Simulation summary

With r2SCAN+rVV10, we obtain for non-crystalline HfO2–BaO–La2O3 (46 mol% HfO2, 39.1 mol% BaO, 14.9 mol% La2O3) (remark: a learned potential made the glass) a harmonic specific heat at 500 K of 0.327 J g⁻¹ K⁻¹ and a harmonic specific heat at 600 K of 0.334 J g⁻¹ K⁻¹.
With r2SCAN+rVV10, we obtain for non-crystalline Te89As11 (remark: a learned potential made the glass) a harmonic specific heat at 500 K of 0.203 J g⁻¹ K⁻¹ and a harmonic specific heat at 600 K of 0.204 J g⁻¹ K⁻¹.
With r2SCAN+rVV10, we obtain for non-crystalline Hf0.7La0.23Si0.07O0.88N0.67 (remark: a learned potential made the glass) a harmonic specific heat at 500 K of 0.312 J g⁻¹ K⁻¹ and a harmonic specific heat at 600 K of 0.322 J g⁻¹ K⁻¹.
Calculations on amorphous Al49Si32P19 oxide with r2SCAN+rVV10 (remark: a learned potential made the glass) yield a harmonic specific heat at 100 K of 0.259 J g⁻¹ K⁻¹, a harmonic specific heat at 150 K of 0.415 J g⁻¹ K⁻¹, a harmonic specific heat at 200 K of 0.549 J g⁻¹ K⁻¹, a harmonic specific heat at 250 K of 0.660 J g⁻¹ K⁻¹, a harmonic specific heat at 300 K of 0.752 J g⁻¹ K⁻¹ and a harmonic specific heat at 400 K of 0.889 J g⁻¹ K⁻¹.
With r2SCAN+rVV10, we obtain for non-crystalline C54Si46 (2.572 g/cm3) (remark: a learned potential made the glass; the glass is under strong stress) a harmonic specific heat at 500 K of 1.04 J g⁻¹ K⁻¹ and a harmonic specific heat at 600 K of 1.10 J g⁻¹ K⁻¹.
With r2SCAN+rVV10, we obtain for amorphous Al73Nb27 oxide (remark: a learned potential made the glass) a harmonic specific heat at 500 K of 0.801 J g⁻¹ K⁻¹ and a harmonic specific heat at 600 K of 0.840 J g⁻¹ K⁻¹.
With r2SCAN+rVV10, we obtain for non-crystalline HfO2–La2O3–ZrO2 (65.4 mol% HfO2, 23.5 mol% La2O3, 11.1 mol% ZrO2) (remark: a learned potential made the glass) a harmonic specific heat at 500 K of 0.346 J g⁻¹ K⁻¹ and a harmonic specific heat at 600 K of 0.355 J g⁻¹ K⁻¹.
With DFT-r2SCAN, we obtain for a-Co62B33Ni5 (remark: a learned potential made the glass) a harmonic specific heat at 100 K of 0.216 J g⁻¹ K⁻¹, a harmonic specific heat at 150 K of 0.323 J g⁻¹ K⁻¹, a harmonic specific heat at 200 K of 0.394 J g⁻¹ K⁻¹, a harmonic specific heat at 250 K of 0.442 J g⁻¹ K⁻¹, a harmonic specific heat at 300 K of 0.475 J g⁻¹ K⁻¹ and a harmonic specific heat at 400 K of 0.515 J g⁻¹ K⁻¹.
With r2SCAN+rVV10, we obtain for non-crystalline HfO2-SiO2 (molar ratio 55:45) (remark: a learned potential made the glass) a harmonic specific heat at 100 K of 0.144 J g⁻¹ K⁻¹, a harmonic specific heat at 150 K of 0.216 J g⁻¹ K⁻¹, a harmonic specific heat at 200 K of 0.274 J g⁻¹ K⁻¹, a harmonic specific heat at 250 K of 0.320 J g⁻¹ K⁻¹, a harmonic specific heat at 300 K of 0.357 J g⁻¹ K⁻¹ and a harmonic specific heat at 400 K of 0.408 J g⁻¹ K⁻¹.
With r2SCAN+rVV10, we obtain for non-crystalline SiO2–Al2O3–MgO (59 mol% SiO2, 20.5 mol% Al2O3, 20.5 mol% MgO) (remark: a learned potential made the glass) a harmonic specific heat at 500 K of 1.00 J g⁻¹ K⁻¹ and a harmonic specific heat at 600 K of 1.06 J g⁻¹ K⁻¹.
Calculations on non-crystalline In2O3-ZrO2-HfO2 (molar ratio 66.7:20:13.3) with r2SCAN+rVV10 (remark: a learned potential made the glass) yield a harmonic specific heat at 100 K of 0.162 J g⁻¹ K⁻¹, a harmonic specific heat at 150 K of 0.235 J g⁻¹ K⁻¹, a harmonic specific heat at 200 K of 0.291 J g⁻¹ K⁻¹, a harmonic specific heat at 250 K of 0.331 J g⁻¹ K⁻¹, a harmonic specific heat at 300 K of 0.360 J g⁻¹ K⁻¹ and a harmonic specific heat at 400 K of 0.395 J g⁻¹ K⁻¹.
With DFT-r2SCAN, we obtain for a-Fe25Ga75 (remark: a learned potential made the glass) a harmonic specific heat at 100 K of 0.256 J g⁻¹ K⁻¹, a harmonic specific heat at 150 K of 0.310 J g⁻¹ K⁻¹, a harmonic specific heat at 200 K of 0.336 J g⁻¹ K⁻¹, a harmonic specific heat at 250 K of 0.349 J g⁻¹ K⁻¹, a harmonic specific heat at 300 K of 0.357 J g⁻¹ K⁻¹ and a harmonic specific heat at 400 K of 0.365 J g⁻¹ K⁻¹.